When B on Si's site next to N on C's site in 3C-SiC (space group F-43m) (in its lowest form at each charge) is calculated with DD-r²SCAN (remark: not checked against measurements), the P_min (q = 0), lowest principal value of the elastic dipole tensor Pij (P > 0 for expansion) is -15.3 eV, the middle principal value of the elastic dipole tensor Pij at q = 0 (positive = expands the crystal) is -15.3 eV and the P1 in the 0 charge state (elastic dipole principal values ordered P1 ≥ P2 ≥ P3, positive for dilatation of the crystal) is 0.0 eV.

When Br at an interstitial site in monoclinic hafnium oxide (space group P21/c) (in the lowest form on its migration path) is calculated with DFT-PBEsol (remark: a rival form or path lies close; not checked against measurements), the P_min (q = +1, EF at VBM), lowest principal value of the elastic dipole tensor Pij (P > 0 for expansion) is 10.7 eV, the intermediate principal double-force moment of the defect (elastic dipole, positive = expansive), charge +1, Fermi level at the top of the valence band is 20.8 eV and the maximum principal elastic dipole, charge +1, EF − E_VBM = 0 (positive for expansion) is 37.9 eV.

When Y replacing Al paired with an Al-site vacancy in wurtzite aluminum nitride (in its lowest form at each charge) is calculated with DFT-r2SCAN (remark: not checked against measurements), the P_min (q = -3, EF at VBM), lowest principal value of the elastic dipole tensor Pij (P > 0 for expansion) is -11.0 eV, the intermediate principal double-force moment of the defect (elastic dipole, positive = expansive), charge -3, Fermi level at the top of the valence band is 41.3 eV and the maximum principal elastic dipole, charge -3, EF − E_VBM = 0 (positive for expansion) is 43.0 eV.

When the O self-interstitial in β-gallium oxide (space group C2/m) (in its lowest form at each charge) is calculated with DFT-HSE06 (remark: the supercell may bias an open shell's anisotropy; not checked against measurements), the P_min (q = +1, EF at VBM), lowest principal value of the elastic dipole tensor Pij (P > 0 for expansion) is 7.6 eV, the intermediate principal double-force moment of the defect (elastic dipole, positive = expansive), charge +1, Fermi level at the top of the valence band is 10.3 eV and the maximum principal elastic dipole, charge +1, EF − E_VBM = 0 (positive for expansion) is 14.9 eV.

We ran DFT-r2SCAN on a substitutional Au impurity in diamond cubic silicon (in its lowest form at each charge) (remark: the spin is unsure) and found that its P_min (q = 0), lowest principal value of the elastic dipole tensor Pij (P > 0 for expansion) is -5.3 eV, its middle principal value of the elastic dipole tensor Pij at q = 0 (positive = expands the crystal) is 0.7 eV and its P1 in the 0 charge state (elastic dipole principal values ordered P1 ≥ P2 ≥ P3, positive for dilatation of the crystal) is 8.9 eV.

When Ga on Al's site in α-Al2O3 (space group R-3c) (in its lowest form at each charge) is calculated with HSEsol (remark: the supercell may bias an open shell's anisotropy; not checked against measurements), the P_min (q = +1, EF at VBM), lowest principal value of the elastic dipole tensor Pij (P > 0 for expansion) is 4.6 eV, the intermediate principal double-force moment of the defect (elastic dipole, positive = expansive), charge +1, Fermi level at the top of the valence band is 5.3 eV and the maximum principal elastic dipole, charge +1, EF − E_VBM = 0 (positive for expansion) is 10.9 eV.

When B replacing Ga paired with B replacing Ga in wurtzite gallium nitride (space group P63mc) (in its lowest form at each charge) is calculated with DFT-r2SCAN (remark: the pair may not be bound; not checked against measurements), the P_min (q = 0), lowest principal value of the elastic dipole tensor Pij (P > 0 for expansion) is -32.4 eV, the middle principal value of the elastic dipole tensor Pij at q = 0 (positive = expands the crystal) is -31.8 eV and the P1 in the 0 charge state (elastic dipole principal values ordered P1 ≥ P2 ≥ P3, positive for dilatation of the crystal) is -30.5 eV.

We ran DD-r²SCAN on Cl replacing O paired with F replacing O in monoclinic zirconia (space group P21/c) (in its lowest form at each charge) (remark: not checked against measurements) and found that its P_min (q = +2, EF at VBM), lowest principal value of the elastic dipole tensor Pij (P > 0 for expansion) is -3.3 eV, its intermediate principal double-force moment of the defect (elastic dipole, positive = expansive), charge +2, Fermi level at the top of the valence band is 6.2 eV and its maximum principal elastic dipole, charge +2, EF − E_VBM = 0 (positive for expansion) is 21.6 eV.

We ran DFT-HSE06 on an oxygen–zirconium divacancy in monoclinic HfZrO4 (HZO) (space group Pc) (an ordered alloy, in its lowest form at each charge) (remark: the supercell may bias an open shell's anisotropy; not checked against measurements) and found that its P_min (q = -3, EF at VBM), lowest principal value of the elastic dipole tensor Pij (P > 0 for expansion) is 0.7 eV, its intermediate principal double-force moment of the defect (elastic dipole, positive = expansive), charge -3, Fermi level at the top of the valence band is 12.7 eV and its maximum principal elastic dipole, charge -3, EF − E_VBM = 0 (positive for expansion) is 15.1 eV.

When Zn on In's site in InGaZnO4 (space group P2/m) (with its cations ordered, in its lowest form at each charge) is calculated with DFT-HSE06 (remark: not checked against measurements), the P_min (q = -1, EF at VBM), lowest principal value of the elastic dipole tensor Pij (P > 0 for expansion) is -6.1 eV, the intermediate principal double-force moment of the defect (elastic dipole, positive = expansive), charge -1, Fermi level at the top of the valence band is -4.9 eV and the maximum principal elastic dipole, charge -1, EF − E_VBM = 0 (positive for expansion) is -3.7 eV.

When N on Si's site in beta-Si3N4 (space group P63/m) (in its lowest form at each charge) is calculated with DFT-r2SCAN (remark: the supercell may bias an open shell's anisotropy; not checked against measurements), the P_min (q = 0), lowest principal value of the elastic dipole tensor Pij (P > 0 for expansion) is -16.1 eV, the middle principal value of the elastic dipole tensor Pij at q = 0 (positive = expands the crystal) is -11.7 eV and the P1 in the 0 charge state (elastic dipole principal values ordered P1 ≥ P2 ≥ P3, positive for dilatation of the crystal) is 2.9 eV.